DFT results

| formula | space group | method | mean Bader charge (Ca) [e] | mean Bader charge (Sn) [e] | mean Bader charge (N) [e] |
|---|---|---|---|---|---|
| Ca3Sn2N2 | I4/mmm, no. 139 | r2SCAN | 1.41 | -0.37 | -1.74 |